According to PET-MAD-S 1.6 (machine-learned potential), a neutral Ti_Nb center (site 2 of 2) in NbTi in I4/mmm (Ti-rich case, periodic cell with 32 atoms) has an E_form of 0.3 eV. According to HSE06, CuAg2Li3 in Amm2 has a calculated VBM–CBM gap of 0.0 eV. According to PBEsol+DMFT, a Rh_Ge center in hexagonal Mn3Ge (substitution level 1/6) has a largest persistent d-electron local moment in the paramagnet of 3.483 μ_B and a largest instantaneous d-shell magnetic moment of 3.656 μ_B. According to HSE06, a neutral Se vacancy (site 2 of 5) in CdZn5SSe5 in P3m1 (36-atom cell) has a calculated maximum gap around the Fermi energy of 2.390 eV and a calculated occupied-unoccupied gap of 2.390 eV.